Task: estimate the GW (G₀W₀@r2SCAN) result for a freestanding sheet of InSbSeTe2 (R-3m) (2-layer).
Answer: calculated smallest valence-to-conduction band gap at the same k-point 1.208 eV

Q: What does HSE03 give for a Vac(Sb)[0] center (site 1 of 2) in Sc6AsP2Sb3 (C2/m) (simulation box of 36 atoms)?
A: The D(E) averaged from about 0.4 eV below to about 0.4 eV above EF is 0.263 states/eV per atom.

Task: estimate the MVS result for Ti2Ni3Si4 (P-3m1).
Answer: D(E) averaged from about 0.2 eV below to about 0.2 eV above EF 0.379 states/eV per atom

Task: estimate the HSE06 result for K2TiBr4I2 (C2/m).
Answer: calculated smallest valence-to-conduction band gap at the same k-point 2.483 eV and direction-averaged hole mass mh (harmonic mean) 1.507 m_e

Q: What does SevenNet-l3i5 (machine-learned potential) give for a Zr(Ti) center in TiWAl6 (C2/m) (1/6 substitution) (remark: doubtful: it relaxed to a cell whose proportions differ from the given one's by over 8%)?
A: The substitution energy is -0.22 eV.

Q: What does HISS+SOC give for a (110)-oriented double perovskite barium calcium tungstate surface (Fm-3m) (t_film = 8.9 Å)?
A: The EA is 2.41 eV.

Task: estimate the HSE06 result for the (111) surface of YbIn3 (Pm-3m) (13.2 Å film).
Answer: electron work function 3.80 eV

Q: What does HISS give for a Ge(As)[0] center (site 4 of 4) in a sheet of germanium diarsenide (simulation box of 48 atoms)?
A: The calculated HOMO-LUMO energy gap ΔEHL is 0.884 eV, the total spin magnetic moment of the cell is 1 Bohr magnetons and the largest local spin magnetic moment μ_spin is 0.277 Bohr magnetons.